First-principles data

PET-OMat-S (machine-learned potential) predicts that a boron dopant on a copper site in chalcopyrite copper gallium sulfide (#122) (on 1 of 8 sublattice sites) has an energy of substitution of 3.16 eV. HSE06 predicts that a cadmium dopant on a gold site in cubic barium gold germanide (BaAuGe) (#198) (on 1 of 8 sublattice sites) has an energy of substitution of 0.78 eV.